compound; symmetry; method; orientationally averaged electronic relative permittivity εr,∞; zero-frequency electronic refractive index (directional average); optical anisotropy Δn (ne − no)
Na2BF5; I41/amd; r2SCAN+D3(BJ); 1.685; 1.298; -0.009